amorphous InGaZnO4 with a low mass density of 5.24 g cm⁻³, O atom (bonded to 2 Ga and 1 Zn; 3.39 Å from the defect) at interstitial H (charge -1; as a hydroxyl; nearest metals Ga at 2.6 Å, In at 2.7 Å, In at 2.7 Å, In at 2.9 Å and Zn at 3.0 Å)
functional: r2SCAN
remark: such values missed their lab check; a learned potential made the glass; metals trap two of the electrons, and in HSE06 such forms are almost never as stable as charge +1; includes a lasting rearrangement of the glass
quadrupole coupling C_Q of ¹⁷O: 5.25 MHz
field-gradient asymmetry η: 0.67